Calculated properties

CdMg3Te4 in #215, point defect Ir_{Cd}, chemically ordered alloy / r2SCAN+rVV10 / Bader charge of the Ir atom (defect charge +2): -0.18 e / Bader charge of the Ir atom (defect charge +1): -0.15 e / Bader charge of the Ir atom (defect charge 0): -0.10 e / Bader charge of the Ir atom (defect charge -1): -0.29 e
As2Se3 in C2/m, Ir on As's site, on the 4i site with 6 Se neighbours at a mean 2.68 Å / r2SCAN+rVV10 (remark: this charge state isn't settled) / Bader charge of the Ir atom (defect charge -2): 0.26 e